Calculated properties

Calculations on Zr2TaCN2 (#44) with DFT (PBEsol) yield a near-Fermi-level density of states (DOS, window half-width ≈ 0.2 eV) of 0.311 states/eV per atom, a G_H of 174.8 GPa, an aggregate Young's modulus Y (VRH) of 434.9 GPa, a direction-averaged Drude plasma frequency of 7.094 eV, an orientation-averaged ρλ product of 8.629 10⁻¹⁶ Ω m² and a Poisson's ratio (Voigt–Reuss–Hill average) of 0.244. Calculations on MnP-type palladium monosilicide (#62) (-3% equibiaxial strain in (001), other strain components zero) with DFT (r2SCAN) yield a near-Fermi-level density of states (DOS, window half-width ≈ 0.2 eV) of 0.255 states/eV per atom, an E_strain of 32.11 meV/atom and an average of the two in-plane principal stresses (tension taken as positive) of -12.54 GPa. Calculations on CrB-type scandium monosilicide ([010] axis strained uniaxially by -2%) with GAM yield a near-Fermi-level density of states (DOS, window half-width ≈ 0.2 eV) of 0.470 states/eV per atom, an avg. Fermi velocity v_F of 4.920 10⁵ m/s, an E_strain of 6.730 meV/atom and a uniaxial stress σ (positive in tension) of -6.228 GPa. With DFT (r2SCAN), we obtain for Ag7Co (#139) (in the CoPd7 lattice) a near-Fermi-level density of states (DOS, window half-width ≈ 0.2 eV) of 0.285 states/eV per atom, a spin polarization near E_F of -11.91 % and a largest on-site spin moment of 1.940 μ_B.